DFT results

With GW (G0W0@PBEsol), we obtain for hexagonal delafossite copper scandium oxide a calculated bandgap of 3.5 eV. In the lab, CuScO2 (phase not stated) shows an optical gap of 3.3 eV.
With PBEsol, we obtain for Cu5In (P-6m2) a calculated bandgap of 0.0 eV.
With PBEsol, we obtain for cubic AgInCr₄Se₈ (F-43m, No. 216) ((111) biaxial strain, ε = -1.5%) a calculated bandgap of 0.0 eV.
Calculations on zinc blende cadmium(II) sulfide ((111) biaxial strain, ε = -0.75%) with PBE yield a calculated bandgap of 1.0 eV. Experimentally, unstrained CdS (zincblende, F-43m) has a band gap of 2.4 eV (300 K, direct).